1. hexagonal CW(11-20) surface in P-6m2, hexagonal: PBEsol work function 4.71 eV; vs experimental value: CW (P-6m2): work function 3.6 eV (298 K)
2. Ni5Si2 in Cccm, (021) surface, no spin: r2SCAN work function 4.93 eV
3. Sc3Ga2Ge3 (scandium gallium germanide) in Cmcm, orthorhombic, (021) slab: r2SCAN work function 4.04 eV
4. PdAl2 in Fm-3m, (110) surface: r2SCAN work function 4.56 eV
5. Sr3Cu4Ge4 in Immm, (121) surface: r2SCAN work function 3.31 eV
6. Nb4Ni4Si7 in I4/mmm, (211) surface, no spin: r2SCAN work function 4.57 eV
7. Zr2V3Si4 in P21/c, (101) surface: r2SCAN work function 3.84 eV
8. V2InN in P63/mmc, (10-10) surface: r2SCAN work function 3.86 eV